Compound; Space group; Functional; Calculated bandgap energy [eV]
tetragonal Ba₂OSe; P4/nmm; r²SCAN+rVV10; 2.4